At the GAM level, tetragonal AgBiBr2Cl4Fr2 (I4/mmm, tetragonal) (remark: doubtful: it includes the strain energy of another functional's geometry) shows an energy of mixing from Fr2AgBiCl6 and Fr2AgBiBr6 in the Fm-3m structure of 4.882 meV/atom.